Computed values

(10-12) CaY3CuAu3GaSi3 surface in P6_3/mmc, #194 / r²SCAN / E_surf 1.24 J/m^2
(10-12) AgBe2AlO4 surface in P-3m1, #164 / r2SCAN+rVV10 / E_surf 1.84 J/m^2
(312) Nb2B surface in I4/mcm, #140 / r²SCAN / E_surf 2.91 J/m^2
(011) Sr2VO4I surface in Pbcm, #57 / r²SCAN / E_surf 0.45 J/m^2
(110) tetragonal TlInSe2 surface in I4/mcm, #140 / r²SCAN / E_surf 0.16 J/m^2
Li16O7(O2) in I4/mmm, (112) surface / r²SCAN / E_surf 0.62 J/m^2
CsAgTe in Cmcm, (102) surface / r2SCAN+rVV10 / E_surf 0.25 J/m^2
Cs2UO4 in Pbam, (111) surface / r2SCAN+rVV10 / E_surf 0.51 J/m^2
(010) KAg3GaTa3O12 surface in P2_1/m, #11 / GGA-PBEsol / E_surf 0.78 J/m^2
(104) W2SiB2 surface in Pmmn, #59 / r²SCAN / E_surf 1.56 J/m^2
(11-24) MnGe surface in P6_3/mmc, #194 / r²SCAN / E_surf 1.31 J/m^2
Th2MoN3 in Immm, (001) surface / r²SCAN / E_surf 1.52 J/m^2
CoNiSi2 in P21, (010) surface, no spin / r²SCAN / E_surf 1.48 J/m^2
(101) VNi12CuZn2 surface in I4/mmm, #139 / r²SCAN / E_surf 2.40 J/m^2
RbZnP in P63/mmc, (11-22) surface / r²SCAN / E_surf 0.45 J/m^2
(403) Hf2ZrTa2FeOs6Ir3Al5 surface in P1, #1, treated as non-magnetic / r²SCAN (remark: may be polar) / E_surf 2.80 J/m^2